Task: estimate the HSEsol result for Cu2Si7O15 in No. 4.
Answer: net spin moment 0.00 Bohr magnetons per atom